Calculated properties

## TiCoAgCu (P4mm)
r2SCAN results
ρ0λ within the basal plane: 10.68 10⁻¹⁶ Ω m²
ρ0λ along c: 11.51 10⁻¹⁶ Ω m²

## NbAu2 (P6/mmm)
PBEsol results
ρ0λ within the basal plane: 27.92 10⁻¹⁶ Ω m²
ρ0λ along c: 8.842 10⁻¹⁶ Ω m²

## V2CAl (R-3m)
r2SCAN results
ρ0λ within the basal plane: 9.049 10⁻¹⁶ Ω m²
ρ0λ along c: 10.41 10⁻¹⁶ Ω m²

## LaPdGaAl (R3m)
r2SCAN results
ρ0λ within the basal plane: 13.18 10⁻¹⁶ Ω m²
ρ0λ along c: 34.03 10⁻¹⁶ Ω m²

## RhCu (P4/nmm)
r2SCAN results
ρ0λ within the basal plane: 8.158 10⁻¹⁶ Ω m²
ρ0λ along c: 10.18 10⁻¹⁶ Ω m²

## IrRh (P-6m2)
mBEEF results
ρ0λ within the basal plane: 4.763 10⁻¹⁶ Ω m²
ρ0λ along c: 3.045 10⁻¹⁶ Ω m²

## NbZnIn2 (P4/mmm)
r2SCAN results
ρ0λ within the basal plane: 13.60 10⁻¹⁶ Ω m²
ρ0λ along c: 12.97 10⁻¹⁶ Ω m²

## CaCuGe (P-6m2), on the lattice of SrCuGe
PBEsol results
ρ0λ within the basal plane: 11.52 10⁻¹⁶ Ω m²

## Mo2GaC (P-6m2)
r2SCAN results
ρ0λ within the basal plane: 8.929 10⁻¹⁶ Ω m²
ρ0λ along c: 19.65 10⁻¹⁶ Ω m²
ΔE (vs. R3m phase): 60.64 meV per atom

## Ti3Si (I4/mmm)
r2SCAN results
ρ0λ within the basal plane: 12.11 10⁻¹⁶ Ω m²
ρ0λ along c: 14.71 10⁻¹⁶ Ω m²

## cubic ZrN, -1.2% uniaxial strain along [001]
PBEsol results
ρ0λ within the basal plane: 6.605 10⁻¹⁶ Ω m²
ρ0λ along c: 6.564 10⁻¹⁶ Ω m²
strain energy Es: 3.122 meV per atom
applied uniaxial stress (σ > 0 for tension): -7.200 GPa

## AuAs (P-3m1), on the lattice of PtAs
r2SCAN results
ρ0λ within the basal plane: 10.25 10⁻¹⁶ Ω m²
ρ0λ along c: 13.17 10⁻¹⁶ Ω m²

## MoCuZn (P4mm)
PBEsol results
ρ0λ within the basal plane: 7.578 10⁻¹⁶ Ω m²
ρ0λ along c: 15.14 10⁻¹⁶ Ω m²
Poisson's ratio (Hill): 0.350
polycrystalline longitudinal sound velocity: 5.201 km s⁻¹
polycrystalline transverse sound velocity: 2.497 km s⁻¹
Debye temperature ΘD from the average sound velocity: 352.3 K

## SrMgPdZn (R3m)
r2SCAN results
ρ0λ within the basal plane: 10.87 10⁻¹⁶ Ω m²
ρ0λ along c: 23.42 10⁻¹⁶ Ω m²

## MgGa2Ge (P4/mmm)
PBEsol results
ρ0λ within the basal plane: 6.799 10⁻¹⁶ Ω m²
ρ0λ along c: 5.852 10⁻¹⁶ Ω m²
Poisson's ratio (Hill): 0.421
polycrystalline longitudinal sound velocity: 3.682 km s⁻¹
polycrystalline transverse sound velocity: 1.358 km s⁻¹
Debye temperature ΘD from the average sound velocity: 175.1 K

## MoN (R3m)
r2SCAN results
ρ0λ within the basal plane: 5.534 10⁻¹⁶ Ω m²
ρ0λ along c: 41.83 10⁻¹⁶ Ω m²

## fcc Ir (Fm-3m), -2.25% uniaxial strain along [111]
r2SCAN results
ρ0λ within the basal plane: 3.655 10⁻¹⁶ Ω m²
ρ0λ along c: 3.848 10⁻¹⁶ Ω m²
strain energy Es: 15.06 meV per atom
applied uniaxial stress (σ > 0 for tension): -15.57 GPa

## Mo2C (P-3m1)
r2SCAN results
ρ0λ within the basal plane: 8.971 10⁻¹⁶ Ω m²
ρ0λ along c: 6.268 10⁻¹⁶ Ω m²

## SrPt3Ag2 (P6/mmm)
PBEsol results
ρ0λ within the basal plane: 16.56 10⁻¹⁶ Ω m²
ρ0λ along c: 21.59 10⁻¹⁶ Ω m²
Poisson's ratio (Hill): 0.310
polycrystalline longitudinal sound velocity: 4.131 km s⁻¹
polycrystalline transverse sound velocity: 2.167 km s⁻¹
Debye temperature ΘD from the average sound velocity: 270.1 K

## ScS (P-6m2)
PBEsol results
ρ0λ within the basal plane: 8.183 10⁻¹⁶ Ω m²
ρ0λ along c: 12.22 10⁻¹⁶ Ω m²

## RuPt2CuAl2 (P-4m2)
PBEsol results
ρ0λ within the basal plane: 16.54 10⁻¹⁶ Ω m²
ρ0λ along c: 36.54 10⁻¹⁶ Ω m²
Poisson's ratio (Hill): 0.428
polycrystalline longitudinal sound velocity: 4.404 km s⁻¹
polycrystalline transverse sound velocity: 1.559 km s⁻¹
Debye temperature ΘD from the average sound velocity: 207.4 K

## YTiZr (P3m1)
r2SCAN results
ρ0λ within the basal plane: 10.07 10⁻¹⁶ Ω m²
ρ0λ along c: 13.36 10⁻¹⁶ Ω m²

## RhPd (P-6m2)
PBEsol results
ρ0λ within the basal plane: 5.389 10⁻¹⁶ Ω m²
ρ0λ along c: 4.041 10⁻¹⁶ Ω m²

## TaAgAl (I4mm), on the lattice of TaPtAl
r2SCAN results
ρ0λ within the basal plane: 11.20 10⁻¹⁶ Ω m²
ρ0λ along c: 29.99 10⁻¹⁶ Ω m²

## Zr4RuCu (P4/mmm)
PBEsol results
ρ0λ within the basal plane: 10.43 10⁻¹⁶ Ω m²
ρ0λ along c: 32.83 10⁻¹⁶ Ω m²
Poisson's ratio (Hill): 0.312
polycrystalline longitudinal sound velocity: 5.150 km s⁻¹
polycrystalline transverse sound velocity: 2.693 km s⁻¹
Debye temperature ΘD from the average sound velocity: 338.1 K

## ZrHf2Ru (P4mm), on the lattice of ZrTa2Ru
PBEsol results
ρ0λ within the basal plane: 6.628 10⁻¹⁶ Ω m²
ρ0λ along c: 10.79 10⁻¹⁶ Ω m²

## RuRh2 (I4/mmm)
r2SCAN results
ρ0λ within the basal plane: 4.008 10⁻¹⁶ Ω m²
ρ0λ along c: 6.737 10⁻¹⁶ Ω m²

## Hf2ZnCd (P4/mmm), on the lattice of Hf2ZnIn
PBEsol results
ρ0λ within the basal plane: 6.989 10⁻¹⁶ Ω m²

## BaCa (R-3m)
r2SCAN results
ρ0λ within the basal plane: 27.17 10⁻¹⁶ Ω m²
ρ0λ along c: 41.95 10⁻¹⁶ Ω m²

## CaAg3Si2 (P6/mmm)
PBEsol results
ρ0λ within the basal plane: 12.06 10⁻¹⁶ Ω m²
ρ0λ along c: 12.02 10⁻¹⁶ Ω m²
Poisson's ratio (Hill): 0.341
polycrystalline longitudinal sound velocity: 4.486 km s⁻¹
polycrystalline transverse sound velocity: 2.204 km s⁻¹
Debye temperature ΘD from the average sound velocity: 277.6 K

## BaZn2Al2 (P4/mmm)
PBEsol results
ρ0λ within the basal plane: 12.81 10⁻¹⁶ Ω m²
ρ0λ along c: 20.37 10⁻¹⁶ Ω m²
Poisson's ratio (Hill): 0.207
polycrystalline longitudinal sound velocity: 4.723 km s⁻¹
polycrystalline transverse sound velocity: 2.870 km s⁻¹
Debye temperature ΘD from the average sound velocity: 339.6 K

## Hf2Ag (I4/mmm)
r2SCAN results
ρ0λ within the basal plane: 19.47 10⁻¹⁶ Ω m²
ρ0λ along c: 25.50 10⁻¹⁶ Ω m²